Computed values

TlLi3Cl6 in R3 by r2SCAN -> average Bader volume of Li 3.8 Å³, average Bader volume of Tl 17.8 Å³, average Bader volume of Cl 30.5 Å³
Zn4IrNi2 in I4/mmm by r2SCAN -> K_0 157 GPa
Rb2IrF6 in P-3m1 by r2SCAN -> antiferromagnetic-to-paramagnetic transition temperature 2.0 K, mean-field transition temperature T_MF 4.7 K, θ_CW -3.7 K, magnon bandwidth 2.6 meV, maximum magnon velocity v_max 1.6 km s⁻¹, minimum spin-wave velocity 0.48 km s⁻¹
Fe3MnS4 in P-43m by r2SCAN -> average Bader volume of Mn 11.0 Å³, average Bader volume of Fe 12.9 Å³, average Bader volume of S 27.3 Å³
NaNi(SO4)F·2H2O in P21/m by r2SCAN+U -> electron effective mass for density of states calculations 21 mₑ, effective density of states in the conduction band at room temperature 2.3e+21 cm^-3, energy offset of the next same-spin conduction band 0.14 eV, effective mass of a hole (m*_h) 6.8 mₑ, effective hole mass for density of states calculations 6.6 mₑ, N_V (300 K) 4.2e+20 cm^-3
Rb8Sb2Se in Immm by r2SCAN+rVV10 shifted to the HSE06 gap -> real part of the refractive index for E ∥ a at 589 nm 2.79, real part of the refractive index for E ∥ b at 589 nm 2.64, c-axis refractive index at 589 nm 2.91
Ni2CeB2C in I4/mmm by r2SCAN -> electron occupation of the 5d subshell per cerium atom 2.2, cerium 5d band centre (filled states only, Fermi level at zero) -3.63 eV, electron occupation of the 4f subshell per cerium atom 1.0, cerium 4f band centre (filled states only, Fermi level at zero) -0.84 eV, electron occupation of the 3d subshell per nickel atom 8.7, nickel 3d band centre (filled states only, Fermi level at zero) -2.46 eV
C5H6Cl2GaN in P-1 by HSE06 -> theoretical band gap E_g 4.93 eV
Ca2PdPt3Si4 in P-4m2 by r2SCAN -> atomic volume 17.4 Å³/atom
Cr2Rb3Cl7 in I4/mmm by r2SCAN+U+rVV10 -> Fermi-level DOS projected onto Cr 3d orbitals (per eV per Cr atom) 0.65, Fermi-level DOS projected onto Cl 3p orbitals (per eV per Cl atom) 0.050
UPd2S4 in I41/a by r2SCAN -> magnetization M 0.29 μB per atom
MnYC2 in Cmcm by r2SCAN -> volume magnetization μ_0M 0.45 T, spin polarization ratio at the Fermi level -30 %
LiLa2SbO6 in P21/c by r2SCAN -> Pugh's ratio B/G 1.70, longitudinal wave speed c_L 5.19 km s⁻¹, speed of sound (transverse waves) 2.98 km s⁻¹, mean sound speed 3.31 km s⁻¹, Debye temperature (Θ_D) 421 K, amorphous limit of the lattice thermal conductivity 1.1 W/(m K)
GaRhTi2 in F-43m by r2SCAN -> average Bader charge of Ti 1.05 e, average Bader charge of Rh -1.66 e, average Bader charge of Ga -0.44 e
Ga2Ni6Y3 in Im-3m by r2SCAN -> DOS at the Fermi level 0.64 per eV per atom
α-Ta2C in P-3m1 by r2SCAN -> average Bader charge of Ta 1.00 e, average Bader charge of C -2.01 e
Ir2SnTe6 in C2/m by r2SCAN+rVV10 -> DOS at the Fermi level 0.40 per eV per atom
Ta2Pd8Ga in Immm by r2SCAN -> CIELAB lightness L* 80, color coordinate a* 1, CIELAB b* -2, CIELAB chroma C* 2
Ga2Ir2CoMnTi2 in P-4m2 by r2SCAN -> elastic stiffness constant C11 316 GPa, elastic stiffness constant C12 76.0 GPa, elastic stiffness constant C13 164 GPa, elastic stiffness constant C33 204 GPa, elastic stiffness constant C44 125 GPa, elastic stiffness constant C66 43.0 GPa
Rb3MnF7 in P4/mbm by r2SCAN+U shifted to the HSE06 gap -> zero-frequency electronic refractive index 1.53, high-frequency relative permittivity 2.33, refractive index at a wavelength of 589 nm 1.54, birefringence in the long-wavelength limit 0.005, optical birefringence at 589 nm 0.005, Abbe's number 47
Al3Ti8 in C2/m by r2SCAN -> elastic stiffness constant C46 -3.0 GPa
IrCsTeO6 in Imma by r2SCAN -> E(VB) − E(VB−1) in the spin channel of the valence-band maximum 0.07 eV
Ga5Zn in P4/mmm by r2SCAN -> spectral extent of optical hyperbolicity 0.00 eV, avg. Im ε_inter for λ from 800 to 2500 nm 85
C11H14O5 in P21 by r2SCAN+rVV10 -> average Bader volume of C 9.0 Å³, average Bader volume of H 5.6 Å³, average Bader volume of O 15.1 Å³
GaMgAg2Te4 in I-4 by r2SCAN+rVV10 -> imaginary part of the interband dielectric function at 0.5 eV 13, imaginary part of the interband dielectric function at 0.75 eV 8.2, imaginary part of the interband dielectric function at 1 eV 3.8, imaginary part of the interband dielectric function at 1.25 eV 2.6, imaginary part of the interband dielectric function at 1.5 eV 1.3, imaginary part of the interband dielectric function at 2 eV 1.0
BaPd8As4 in I4/m by r2SCAN -> K_0 113 GPa
GaAgSr2N in P21/m by r2SCAN -> optical dielectric constant (real part, 633 nm) 2.0, imaginary permittivity ε″ at 633 nm 5.1
Ir2Rh9Co in P4/mmm by r2SCAN -> DOS at the Fermi level 0.99 per eV per atom
GaLa2 in Pnma by r2SCAN (remark: metallic, and in good metals electrons carry most of the heat) -> Pugh's ratio B/G 2.19, longitudinal wave speed c_L 3.20 km s⁻¹, speed of sound (transverse waves) 1.71 km s⁻¹, mean sound speed 1.91 km s⁻¹, Debye temperature (Θ_D) 184 K, amorphous limit of the lattice thermal conductivity 0.39 W/(m K)
SrZn4 in I4/mmm by r2SCAN -> atomic volume 20.0 Å³/atom
LuAg3Cl6 in R-3 by r2SCAN+rVV10 -> electron effective mass for density of states calculations 0.36 mₑ, effective density of states in the conduction band at room temperature 5.4e+18 cm^-3, splitting between the lowest and second-lowest conduction bands 1.52 eV, effective mass of a hole (m*_h) 2.7 mₑ, effective hole mass for density of states calculations 7.6 mₑ, N_V (300 K) 5.2e+20 cm^-3
Pt2InAl in Pmmm by r2SCAN -> electron occupation of the 3p subshell per aluminum atom 2.2, aluminum 3p band centre (filled states only, Fermi level at zero) -5.36 eV